Computed values

- triclinic Mg2Zn3Se2O3 (P1): r²SCAN mean electron effective mass 0.20 m_e
- cubic Ba2NdRuO6 (Fm-3m): r²SCAN (remark: doubtful: the cell isn't fully relaxed) formation energy -2.66 eV/atom
- triclinic CoNi2Al8 (P-1), constrained to the CoNi2Sn8 lattice: GGA-PBEsol elastic Debye temperature 258.8 K
- C15 TaCo2 (Fd-3m): BLYP net magnetic moment 0.23 μB/atom
- IrZn2Cu4 (R3m): GGA-PBEsol volume 12.6 Å³/atom
- PtAuAg10 (Cm), +1.6% uniaxial strain along [010]: EAM (force field) energy relative to the unstrained cell 2.025 meV/atom, uniaxial stress, positive in tension 2.402 GPa
- monoclinic C4H5N2O3P (P2_1/c): r²SCAN mean electron effective mass 2.90 m_e
- monoclinic Ge3Si3N8 (C2): HSE (remark: doubtful) hole mass (harmonic mean over directions) 1.386 m_e
- rhombohedral potassium hexafluoroantimonate(V) (KSbF6) (R-3): HSE volume 16.3 Å³/atom
- monoclinic Ba2PbZr3O9 (C2), ε_biax = +2.4% in the (100) plane: LDA mean electron effective mass 0.65 m_e
- tetragonal FePt6In (P4/mmm): GGA-PBEsol density 18.39 g/cm³, mean distance to the nearest neighbour 2.724 Å, lattice constant a 3.924 Å, lattice constant c 7.866 Å, mean distance from the Fe site to its 12 nearest neighbours 2.730 Å
- monoclinic Ba3MoO6 (C2/m), strained +2.25% in shear between [100] and [010]: GGA-PBEsol mean electron effective mass 0.80 m_e